Calculations on an ordered monolayer of the thiol C2H6S (R-SH → RS* + ½ H2, R = ethyl) on clean iridium (111) surface (4.49 molecules/nm², 2 per cell) with rev-vdW-DF2 (remark: not checked against measurements; a thicker slab probably binds a little more strongly) yield a per-molecule reaction energy ΔEr (from the uncoated surface and gaseous reactant, ΔEr < 0 favorable) of -1.80 eV and an area-normalized reaction energy with respect to the uncoated substrate and the vapor (negative values favorable) of -8.1 eV/nm².
Calculations on an ordered monolayer of the carboxylic acid C7H6O2 (R-COOH → RCOO* + ½ H2, R = phenyl) on bare Pd(111) (4.36 molecules per nm², 2 per cell) with r2SCAN+rVV10 on rev-vdW-DF2 geometries (remark: not checked against measurements; r2SCAN+rVV10's magnetism here may be an artefact) yield a per-molecule reaction energy ΔEr (from the uncoated surface and gaseous reactant, ΔEr < 0 favorable) of -0.79 eV and a work function of the surface without the monolayer of 5.34 eV.
With optB88-vdW on rev-vdW-DF2 geometries, we obtain for an ordered monolayer of the thiol C8H18S (R-SH → RS* + ½ H2, R = octyl) on clean ZrN(100) (3.18 molecules/nm², 1 per cell) (remark: not checked against measurements) a per-molecule reaction energy ΔEr (from the uncoated surface and gaseous reactant, ΔEr < 0 favorable) of -2.82 eV.
With BEEF-vdW on rev-vdW-DF2 geometries, we obtain for an ordered monolayer of the carboxylic acid C3H6O2 (R-COOH → RCOO* + ½ H2, R = ethyl) on bare Pt(111) (3.75 molecules per nm², 1 per cell) (remark: not checked against measurements) a per-molecule reaction energy ΔEr (from the uncoated surface and gaseous reactant, ΔEr < 0 favorable) of -0.07 eV and a work function of the surface without the monolayer of 5.93 eV.
Calculations on an ordered monolayer of the amine C4H11N (R-NH2 → RNH2*, R = butyl) on adsorbate-free β-phase Ga2O3(010) (4.37 molecules/nm², 3 per cell) with optB88-vdW on rev-vdW-DF2 geometries (remark: not checked against measurements; the uncoated surface has a lower, rebuilt form; includes a rearrangement of the surface) yield a per-molecule reaction energy ΔEr (from the uncoated surface and gaseous reactant, ΔEr < 0 favorable) of -2.05 eV.
With BEEF-vdW on rev-vdW-DF2 geometries, we obtain for an ordered monolayer of the amine C18H39N (R-NH2 → RNH2*, R = octadecyl) on bare WC(0001), ending in W (3.9 molecules/nm², 2 per cell) (remark: not checked against measurements) a per-molecule reaction energy ΔEr (from the uncoated surface and gaseous reactant, ΔEr < 0 favorable) of -1.86 eV and a work function of the surface without the monolayer of 5.11 eV.
With optB88-vdW on rev-vdW-DF2 geometries, we obtain for an ordered monolayer of the phosphonic acid C11H26NO3P (R-PO(OH)2 → RPO3H* + ½ H2, R = 11-aminoundecyl) on clean cobalt (0001) surface (3.17 molecules/nm², 1 per cell) (remark: not checked against measurements) a per-molecule reaction energy ΔEr (from the uncoated surface and gaseous reactant, ΔEr < 0 favorable) of -3.12 eV.
Calculations on an ordered monolayer of the phosphonic acid C6H7O3P (R-PO(OH)2 → RPO3H* + ½ H2, R = phenyl) on clean nickel (111) surface (4.81 molecules/nm², 2 per cell) with rev-vdW-DF2 (remark: not checked against measurements) yield a per-molecule reaction energy ΔEr (from the uncoated surface and gaseous reactant, ΔEr < 0 favorable) of -1.69 eV, an area-normalized reaction energy with respect to the uncoated substrate and the vapor (negative values favorable) of -8.1 eV/nm² and a work function of the surface without the monolayer of 5.36 eV.
With BEEF-vdW on rev-vdW-DF2 geometries, we obtain for an ordered monolayer of the sulfonic acid C10H5F17O3S (R-SO3H → RSO3* + H*, R = 1H,1H,2H,2H-perfluorodecyl, H* on a surface anion) on bare monoclinic ZrO2(001) (1.86 molecules per nm², 1 per cell) (remark: not checked against measurements; the surface may rebuild to a lower form; includes a rearrangement of the surface) a per-molecule reaction energy ΔEr (from the uncoated surface and gaseous reactant, ΔEr < 0 favorable) of -3.14 eV.
Calculations on an ordered monolayer of the phosphonic acid C11H23O3P (R-PO(OH)2 → RPO3H* + ½ H2, R = undec-10-enyl) on clean gold (111) surface (4.58 molecules/nm², 1 per cell) with rev-vdW-DF2 (remark: not checked against measurements; without the herringbone reconstruction) yield a per-molecule reaction energy ΔEr (from the uncoated surface and gaseous reactant, ΔEr < 0 favorable) of -1.26 eV, an area-normalized reaction energy with respect to the uncoated substrate and the vapor (negative values favorable) of -5.8 eV/nm² and a work function of the surface without the monolayer of 5.44 eV.
With BEEF-vdW on rev-vdW-DF2 geometries, we obtain for an ordered monolayer of the phosphonic acid C11H23O3P (R-PO(OH)2 → RPO3H* + ½ H2, R = undec-10-enyl) on clean aluminum (111) surface (4.15 molecules/nm², 2 per cell) (remark: not checked against measurements; a thicker slab binds a little more weakly) a per-molecule reaction energy ΔEr (from the uncoated surface and gaseous reactant, ΔEr < 0 favorable) of -2.87 eV.
Calculations on an ordered monolayer of the thiol C10H5F17S (R-SH → RS* + ½ H2, R = 1H,1H,2H,2H-perfluorodecyl) on clean copper (110) surface (2.79 molecules/nm², 1 per cell) with BEEF-vdW on rev-vdW-DF2 geometries (remark: not checked against measurements; without the metal adatoms that real thiolates bind; a thicker slab binds a little more weakly) yield a per-molecule reaction energy ΔEr (from the uncoated surface and gaseous reactant, ΔEr < 0 favorable) of -1.98 eV.
Calculations on an ordered monolayer of the alkyne C8H6 (R-C≡CH → RCC* + ½ H2, R = phenyl) on clean RuAl(110) (3.19 molecules/nm², 2 per cell) with optB88-vdW on rev-vdW-DF2 geometries (remark: not checked against measurements; r2SCAN+rVV10's magnetism here may be an artefact) yield a per-molecule reaction energy ΔEr (from the uncoated surface and gaseous reactant, ΔEr < 0 favorable) of -2.46 eV.
With BEEF-vdW on rev-vdW-DF2 geometries, we obtain for an ordered monolayer of the thiol C12H10S (R-SH → RS* + ½ H2, R = biphenyl-4-yl) on clean NiAl(110) (4.33 molecules/nm², 2 per cell) (remark: not checked against measurements) a per-molecule reaction energy ΔEr (from the uncoated surface and gaseous reactant, ΔEr < 0 favorable) of -1.32 eV and a work function of the surface without the monolayer of 4.89 eV.
Calculations on an ordered monolayer of the amine C6H7N (R-NH2 → RNH2*, R = phenyl) on uncoated θ-TaN(0001) whose outermost layer is Ta (3.36 molecules/nm², 1 per cell) with optB88-vdW on rev-vdW-DF2 geometries (remark: not checked against measurements; the uncoated surface has a lower, rebuilt form; a ring has leant over, and binds through its carbons) yield a per-molecule reaction energy ΔEr (from the uncoated surface and gaseous reactant, ΔEr < 0 favorable) of -2.78 eV.
With rev-vdW-DF2, we obtain for an ordered monolayer of the amine C10H6F17N (R-NH2 → RNH2*, R = 1H,1H,2H,2H-perfluorodecyl) on clean tantalum (110) surface (2.61 molecules/nm², 1 per cell) (remark: not checked against measurements) a per-molecule reaction energy ΔEr (from the uncoated surface and gaseous reactant, ΔEr < 0 favorable) of -1.77 eV, an area-normalized reaction energy with respect to the uncoated substrate and the vapor (negative values favorable) of -4.6 eV/nm² and a work function of the surface without the monolayer of 5.06 eV.
Calculations on an ordered monolayer of the aminosilane C10H16F9NSi (O-H* + R-SiMe2(NMe2) → O-SiMe2R* + HNMe2, R = 1H,1H,2H,2H-perfluorohexyl) on α-Al2O3(0001) (hydroxylated, 15.3 μ-OH/nm²) (2.04 molecules/nm², 2 per cell) with BEEF-vdW on rev-vdW-DF2 geometries (remark: not checked against measurements) yield a per-molecule reaction energy ΔEr (from the uncoated surface and gaseous reactant, ΔEr < 0 favorable) of -0.50 eV.
With rev-vdW-DF2, we obtain for an ordered monolayer of the carboxylic acid C12H24O3 (R-COOH → RCOO* + ½ H2, R = 11-hydroxyundecyl) on clean rhodium (111) surface (4.6 molecules/nm², 2 per cell) (remark: not checked against measurements) a per-molecule reaction energy ΔEr (from the uncoated surface and gaseous reactant, ΔEr < 0 favorable) of -1.77 eV, an area-normalized reaction energy with respect to the uncoated substrate and the vapor (negative values favorable) of -8.1 eV/nm² and a work function of the surface without the monolayer of 5.46 eV.
With r2SCAN+rVV10 on rev-vdW-DF2 geometries, we obtain for an ordered monolayer of the sulfonic acid C18H38O3S (R-SO3H → RSO3* + H*, R = octadecyl, H* on a surface anion) on bare wurtzite ZnO(10-10) (3.98 molecules per nm², 2 per cell) (remark: not checked against measurements) a per-molecule reaction energy ΔEr (from the uncoated surface and gaseous reactant, ΔEr < 0 favorable) of -4.23 eV.
Calculations on an ordered monolayer of the aminosilane C16H21NSi (O-H* + R-SiMe2(NMe2) → O-SiMe2R* + HNMe2, R = biphenyl-4-yl) on 4H-SiC(0001):OH, with a 1:1 ratio of OH to top-layer Si atoms (2.04 molecules/nm², 1 per cell) with BEEF-vdW on rev-vdW-DF2 geometries (remark: not checked against measurements; on the hexagonally stacked one of this polytype's two terraces; the reference surface relaxed to a lower form) yield a per-molecule reaction energy ΔEr (from the uncoated surface and gaseous reactant, ΔEr < 0 favorable) of -0.43 eV.
Calculations on an ordered monolayer of the carboxylic acid C7H5F9O2 (R-COOH → RCOO* + H*, R = 1H,1H,2H,2H-perfluorohexyl, H* on a surface anion) on clean GaN(10-10) (2.03 molecules/nm², 1 per cell) with BEEF-vdW on rev-vdW-DF2 geometries (remark: not checked against measurements) yield a per-molecule reaction energy ΔEr (from the uncoated surface and gaseous reactant, ΔEr < 0 favorable) of -3.73 eV.
With optB88-vdW on rev-vdW-DF2 geometries, we obtain for an ordered monolayer of the alcohol C10H5F17O (R-OH → RO* + H*, R = 1H,1H,2H,2H-perfluorodecyl, H* on a surface anion) on clean AlN(10-10) (2.16 molecules/nm², 1 per cell) (remark: not checked against measurements) a per-molecule reaction energy ΔEr (from the uncoated surface and gaseous reactant, ΔEr < 0 favorable) of -4.52 eV.
With optB88-vdW on rev-vdW-DF2 geometries, we obtain for an ordered monolayer of the amine C8H19N (R-NH2 → RNH2*, R = octyl) on clean niobium (110) surface (5.21 molecules/nm², 2 per cell) (remark: not checked against measurements) a per-molecule reaction energy ΔEr (from the uncoated surface and gaseous reactant, ΔEr < 0 favorable) of -1.72 eV.
Calculations on an ordered monolayer of the carboxylic acid C9H18O2 (R-COOH → RCOO* + H*, R = octyl, H* on a surface anion) on clean rutile TiO2(110) slab (3.49 molecules/nm², 2 per cell) with BEEF-vdW on rev-vdW-DF2 geometries (remark: not checked against measurements; sensitive to the slab's thickness) yield a per-molecule reaction energy ΔEr (from the uncoated surface and gaseous reactant, ΔEr < 0 favorable) of -1.70 eV.
With BEEF-vdW on rev-vdW-DF2 geometries, we obtain for an ordered monolayer of the amine C8H19N (R-NH2 → RNH2*, R = octyl) on bare tetragonal W2N(001), of the β-Mo2N type (3.64 molecules per nm², 2 per cell) (remark: not checked against measurements; the uncoated surface has a lower, rebuilt form) a per-molecule reaction energy ΔEr (from the uncoated surface and gaseous reactant, ΔEr < 0 favorable) of -1.46 eV.
Calculations on an ordered monolayer of the phosphonic acid C8H19O3P (R-PO(OH)2 → RPO3H* + H*, R = octyl, H* on a surface anion) on clean rutile SnO2(110) slab (4.66 molecules/nm², 2 per cell) with rev-vdW-DF2 (remark: not checked against measurements; sensitive to the slab's thickness; not every molecule is bonded to the surface; a proton has passed between the heads, so the equation gives their average form) yield a per-molecule reaction energy ΔEr (from the uncoated surface and gaseous reactant, ΔEr < 0 favorable) of -3.13 eV and an area-normalized reaction energy with respect to the uncoated substrate and the vapor (negative values favorable) of -14.6 eV/nm².
With optB88-vdW on rev-vdW-DF2 geometries, we obtain for an ordered monolayer of the sulfonic acid C6H6O3S (R-SO3H → RSO3* + ½ H2, R = phenyl) on clean TiN(100) (4.48 molecules/nm², 2 per cell) (remark: not checked against measurements) a per-molecule reaction energy ΔEr (from the uncoated surface and gaseous reactant, ΔEr < 0 favorable) of -3.05 eV.
Calculations on an ordered monolayer of the carboxylic acid C12H25NO2 (R-COOH → RCOO* + H*, R = 11-aminoundecyl, H* on a surface anion) on clean (-111) surface of monoclinic HfO2 (4.58 molecules/nm², 2 per cell) with r2SCAN+rVV10 on rev-vdW-DF2 geometries (remark: not checked against measurements) yield a per-molecule reaction energy ΔEr (from the uncoated surface and gaseous reactant, ΔEr < 0 favorable) of -3.29 eV.
Calculations on an ordered monolayer of the alkyne C6H10 (C-H* + R-C≡CH → C-CH=CHR*, R = butyl) on diamond(111) with each outermost C atom bearing one H (4.56 molecules/nm², 1 per cell) with r2SCAN+rVV10 on rev-vdW-DF2 geometries (remark: not checked against measurements) yield a per-molecule reaction energy ΔEr (from the uncoated surface and gaseous reactant, ΔEr < 0 favorable) of -1.58 eV.
Calculations on an ordered monolayer of the alkene C12H7F17 (Ge-H* + R-CH=CH2 → Ge-CH2CH2R*, R = 1H,1H,2H,2H-perfluorodecyl) on H-terminated Ge(111) (one H per surface Ge atom) (3.61 molecules/nm², 2 per cell) with rev-vdW-DF2 (remark: not checked against measurements) yield a per-molecule reaction energy ΔEr (from the uncoated surface and gaseous reactant, ΔEr < 0 favorable) of -1.91 eV and an area-normalized reaction energy with respect to the uncoated substrate and the vapor (negative values favorable) of -6.9 eV/nm².
Calculations on an ordered monolayer of the aminosilane C16H37NSi (O-H* + R-SiMe2(NMe2) → O-SiMe2R* + HNMe2, R = dodecyl) on Si(111), with one OH on each top Si atom (2.61 molecules/nm², 1 per cell) with optB88-vdW on rev-vdW-DF2 geometries (remark: not checked against measurements) yield a per-molecule reaction energy ΔEr (from the uncoated surface and gaseous reactant, ΔEr < 0 favorable) of -2.07 eV.
Calculations on an ordered monolayer of the carboxylic acid C19H38O2 (R-COOH → RCOO* + ½ H2, R = octadecyl) on adsorbate-free β-phase Mo2N(001) (3.69 molecules/nm², 2 per cell) with BEEF-vdW on rev-vdW-DF2 geometries (remark: not checked against measurements; r2SCAN+rVV10's magnetism here may be an artefact; the uncoated surface has a lower, rebuilt form) yield a per-molecule reaction energy ΔEr (from the uncoated surface and gaseous reactant, ΔEr < 0 favorable) of -3.32 eV.